First-principles data

interstitial Ag in amorphous Al₂O₃, defect charge +1, ensemble average over cells by r2SCAN (remark: a learned potential made the glass) => Bader charge of Ag (at the start of migration) 0.62 e, net spin moment (at the start of migration) 0.0 μB, distance from Ag to its nearest atom (at the start of migration) 2.29 Å, strain energy of the glass (at the start of migration) 0.36 eV